Computed values

compound & space group & case & theory & remark & result & expt. \\
\hline
Ag5CuGe2 & Pm & - & PET-MAD-S 1.6 (machine-learned potential) & - & bulk modulus 94 GPa & - \\
GeSb2Se2Te2 & - & freestanding sheet, -1.5% biaxial strain in its plane & PET-OMAD-S (machine-learned potential) & - & energy relative to the unstrained cell 2.063 meV/atom; mean in-plane stress, positive in tension -1.058 N/m & - \\
Hf2Zr2CN3 & Imm2 & - & r²SCAN & - & density of states within about 0.2 eV of the Fermi level 0.254 states/eV per atom & - \\
Y3AlO6 & Cm & - & PBE & - & energy of formation -3.34 eV/atom & - \\
MgAg4Cd2Sn & R-3m & -1.5% uniaxial strain along [0001], other dimensions held & PBE & - & mean distance to the nearest neighbour 2.868 Å; shortest distance from Sn to its first shell of neighbours 2.971 Å; longest distance from Sn to its first shell of neighbours 2.988 Å & - \\
ordered Mg0.25Zn0.75Se & P3m1 & +1.5% biaxial strain in the (0001) plane & PET-OMAD-S (machine-learned potential) & - & volume 23.7 Å³/atom & - \\
SnPb4Si & P3m1 & - & PBEsol & doubtful: it includes the strain energy of another functional's geometry & energy of formation 0.36 eV/atom & - \\
Na4CuPdF8 & P-1 & +1.6% biaxial strain in the (100) plane & MACE-MPA-0 (machine-learned potential) & - & energy relative to the unstrained cell 1.128 meV/atom; mean in-plane stress, positive in tension 0.795 GPa & - \\
Sc2AlGaN4 & P-1 & P-1 order with 60% unlike pairs & r²SCAN+rVV10 & doubtful: it includes the strain energy of another functional's geometry & energy of formation -1.51 eV/atom & - \\
Ba2NF & P-3m1 & +4.5% biaxial strain in the (0001) plane & HSE06@PBE & - & calculated smallest direct gap 2.570 eV & - \\
Mg2TiSn3O10 & Cm & +1.5% biaxial strain in the (001) plane & MACE-MPA-0 (machine-learned potential) & - & volume 13.3 Å³/atom & - \\
C & Fd-3m & - & HSE06 & - & calculated smallest direct gap 7.032 eV & smallest direct gap = 7.12 eV (diamond, single crystal, 133 K, reflectance) \\
Y2SSe2 & P-6m2 & - & GW (G0W0@PBE) & - & calculated band gap 2.10 eV & - \\
Pt8In2Te & P4/mmm & - & PBEsol & - & energy of formation -0.30 eV/atom & - \\
WSnS4 & Imma & - & r²SCAN & doubtful: it includes the strain energy of another functional's geometry & energy of formation -0.51 eV/atom & - \\
Y2TeO6 & R-3 & - & MACE-MPA-0 (machine-learned potential) & - & elastic constant C44 35.58 GPa; Poisson's ratio (Hill average) 0.013; longitudinal speed of sound in a polycrystal 3.858 km/s; transverse speed of sound in a polycrystal 2.710 km/s; elastic Debye temperature 336.2 K & - \\
NbW3S8 & - & sheet, +2.4% uniaxial strain along a shortest lattice vector, other dimensions held & PBE & - & density of states within about 0.2 eV of the Fermi level 0.279 states/eV per atom & - \\
PtCu2 & Immm & - & PBE & - & energy of formation -0.12 eV/atom & - \\
BaAl2PbO6 & P4/mmm & at 1.5 GPa & PBEsol & - & density of states within about 0.2 eV of the Fermi level 0.519 states/eV per atom & - \\
cubic SrZrO3 & Pm-3m & - & HSE06 & - & calculated band gap 4.79 eV & - \\
Ti3CN2 & I4/mmm & - & r²SCAN+rVV10 & doubtful: it includes the strain energy of another functional's geometry & energy of formation -1.73 eV/atom & - \\
In2GaAlSe6 & Cm & - & MACE-MPA-0 (machine-learned potential) & - & bulk modulus 15 GPa & - \\
Ga4B3P7 & Cm & -1.5% uniaxial strain along [001] & PBEsol & - & mean electron mass 0.34 m_e & - \\
RbAgO & P4/nmm & - & PBEsol & - & density 4.654 g/cm³; mean distance to the nearest neighbour 2.211 Å; lattice constant a 4.647 Å; lattice constant c 6.919 Å; mean distance from the Ag site to its first shell of neighbours 1.974 Å & - \\
Pb2ZrSnO6 & P4/mmm & - & LDA & - & calculated smallest direct gap 2.337 eV & - \\
PbGeO2 & Cmc21 & - & rev-vdW-DF2 & doubtful & hole mass (harmonic mean over directions) 2.012 m_e & - \\
AgAl4 & P-6m2 & +2% biaxial strain in the (11-20) plane & PBEsol & - & lattice constant a 2.912 Å; lattice constant c 23.15 Å; density 4.312 g/cm³; mean distance to the nearest neighbour 2.808 Å; shortest distance from Ag to its first shell of neighbours 2.786 Å; longest distance from Ag to its first shell of neighbours 2.912 Å & - \\
ordered MoS1.75Se0.25 & P3m1 & - & HSE06@PBE & - & calculated band gap 1.10 eV & - \\
LaLuTa2O8 & C2 & -2.4% biaxial strain in the (100) plane & PBE & - & calculated smallest direct gap 4.006 eV & - \\
MnFe & Pm-3m & - & r²SCAN & - & elastic Debye temperature 356.1 K & - \\
Tl2InGaF6 & Fm-3m & - & PBE & doubtful: it includes the strain energy of another functional's geometry & energy of formation -2.16 eV/atom & - \\
MoFe & Cmme & +2% uniaxial strain along [100], other dimensions held & PBEsol & - & net moment 1.06 μB/atom & - \\